Computed values

monoclinic HfO2 (space group P21/c), S on O's site next to Zr on Hf's site, charge -1, spin 1/2, on the O site with 3 Hf at a mean 2.08 Å, about C1 symmetry | PBEsol on HSE06 geometries | total spin-up minus spin-down population of the Hf atoms: 0.30 electrons | total spin-up minus spin-down population of the O atoms: 0.31 electrons | total spin-up minus spin-down population of the S atoms: 0.02 electrons | total spin-up minus spin-down population of the Zr atoms: 0.37 electrons
ordered Hf$_{0.5}$Zr$_{0.5}$O$_2$ (space group Pc, No. 7), Y substituting for Hf paired with Y substituting for Zr, spin-1/2 center of approximate C1 symmetry in the -1 charge state, polar o-phase, Hf and Zr ordered on alternate (001) planes | PBEsol on HSE06 geometries (remark: this charge is never the stable one) | total spin-up minus spin-down population of the Hf atoms: -0.02 electrons | total spin-up minus spin-down population of the O atoms: 1.03 electrons | total spin-up minus spin-down population of the Y atoms: 0.00 electrons | total spin-up minus spin-down population of the Zr atoms: -0.01 electrons
HfSiO$_4$ (space group I4$_1$/amd, No. 141), Mn substituting for Hf, +2 charge state, S = 5/2, symmetry close to Cs | r2SCAN on HSE06 geometries | total spin-up minus spin-down population of the Hf atoms: -0.01 electrons | total spin-up minus spin-down population of the Mn atoms: 2.88 electrons | total spin-up minus spin-down population of the O atoms: 2.14 electrons | total spin-up minus spin-down population of the Si atoms: -0.01 electrons